First-principles data

GGA-PBE run on hexagonal sodium peroxide (space group No. 189) finished: calculated energy band gap = 1.84 eV
HSE06@PBE run on Mg5ZnO6 (space group P31m), at 20 GPa finished: calculated energy band gap = 4.55 eV